{"formula": "amorphous Ge9Si9S82", "xc": "HSE06", "remark": "a learned potential made the glass", "theoretical bandgap energy with band tails omitted [eV]": 3.41}